First-principles data

With r²SCAN, we obtain for hexagonal nickel selenide (P63/mmc, no. 194) a constant-volume specific heat capacity at 298 K of 0.345 J/g·K.
Calculations on triclinic ordered Ge0.3125Si0.6875 (P1, no. 1) with r²SCAN (remark: signs depend on the cell's orientation) yield a piezoelectric constant e31 of 0.00 C m⁻², a piezoelectric constant e32 of 0.00 C m⁻², a piezoelectric constant e33 of 0.00 C m⁻², a piezoelectric constant e34 of 0.00 C m⁻², a piezoelectric constant e35 of 0.00 C m⁻² and a piezoelectric constant e36 of 0.00 C m⁻².
With r2SCAN+U+rVV10, we obtain for VOCl (Pmmn) a net spin moment of 0.0 μ_B/atom.
Calculations on conduction-band electrons in monoclinic rubidium germanium chloride (P21/m, no. 11) with r2SCAN + SOC yield an absolute Seebeck coefficient S(T = 600 K) at doping level N = 1e+18 cm⁻³ of -742 uV/K, an absolute Seebeck coefficient S(T = 600 K) at doping level N = 1e+19 cm⁻³ of -544 uV/K, an absolute Seebeck coefficient S(T = 600 K) at doping level N = 1e+20 cm⁻³ of -349 uV/K and an absolute Seebeck coefficient S(T = 600 K) at doping level N = 1e+21 cm⁻³ of -181 uV/K.
Calculations on tetragonal Sr2Pb3 (P4/mbm, no. 127) with PBEsol + SOC yield a ħω_p,a of 3.1 eV and a plasma energy along the c axis of 2.9 eV.
With r2SCAN+rVV10, we obtain for orthorhombic ZnBeTe2 (Pmn21, no. 31) an RMS atomic displacement (Zn, a axis, 298 K) of 0.114 Å, a root-mean-square displacement of zinc atoms along b at 298 K of 0.110 Å, a 298 K rms displacement ⟨u_c²⟩^(1/2) of zinc atoms of 0.113 Å, an RMS atomic displacement (Be, a axis, 298 K) of 0.107 Å, a root-mean-square displacement of beryllium atoms along b at 298 K of 0.107 Å and a 298 K rms displacement ⟨u_c²⟩^(1/2) of beryllium atoms of 0.106 Å.
With r²SCAN, we obtain for hexagonal Cs3Al2F9 (P63/mmc, no. 194) a vibrational free energy at 50 K of 50 meV/atom, a vibrational free energy at 100 K of 46 meV/atom, a vibrational free energy at 200 K of 29 meV/atom, a vibrational free energy at 298 K of 3 meV/atom, a vibrational free energy at 600 K of -115 meV/atom and a vibrational free energy at 1000 K of -327 meV/atom.
With r²SCAN, we obtain for tetragonal Hf5Si4 (P41212, no. 92) (at T = 600 K) (remark: metallic, and in good metals electrons carry most of the heat; the lattice part leaves out scattering by electrons, so may be too high) an a-axis κph within one 100 nm crystallite of 2.8 W/mK, a κL ∥ b (within one 100 nm grain) of 2.8 W/mK and an intragranular κ_lat along the c axis (grain size 100 nm) of 2.4 W/mK.
With r²SCAN, we obtain for orthorhombic calcium indate (Cmcm, no. 63) an rms vibrational amplitude of calcium along a single axis at T = 298 K of 0.082 Å, an rms vibrational amplitude of indium along a single axis at T = 298 K of 0.065 Å and an rms vibrational amplitude of oxygen along a single axis at T = 298 K of 0.079 Å.
With r²SCAN, we obtain for monoclinic Ba2Mg3Si4 (C2/m, no. 12) an rms vibrational amplitude of barium along a single axis at T = 298 K of 0.090 Å, an rms vibrational amplitude of magnesium along a single axis at T = 298 K of 0.098 Å and an rms vibrational amplitude of silicon along a single axis at T = 298 K of 0.090 Å.
With r2SCAN+U, we obtain for MgVO3 (Cmcm) a percent expansion of the a axis for 1% volume expansion of 0.35, an axial strain εb (%) at a volume strain of 1% of 0.33 and a per cent change in c-axis length for a unit-cell volume change of 1 per cent of 0.32.
With r2SCAN+rVV10, we obtain for BaCa2Bi2 (P-3m1) (remark: without LO-TO splitting) a highest optical phonon frequency at Γ of 176 cm-1.